Calculated properties

Q: What does DFT-r2SCAN give for Ti5Ni2Zn4 (Pbam)?
A: The calculated density is 6.43 g/cm³, the energy relative to the most stable decomposition products is -4 meV/atom, the cohesive energy is 3.84 eV per atom and the Fermi-level density of states is 0.65 per eV per atom.

Task: estimate the r2SCAN+U result for CuNbO$_3$F (P-1, No. 2).
Answer: E$_{form}$ -2.35 eV per atom

Task: estimate the DFT-r2SCAN result for V$_6$NiRh (Pm-3, No. 200).
Answer: volume 12.9 A^3/atom

Q: What does DFT-r2SCAN give for Be$_2$SnGeAs$_4$ (I-4, No. 82)?
A: The E$_{form}$ is -0.24 eV per atom.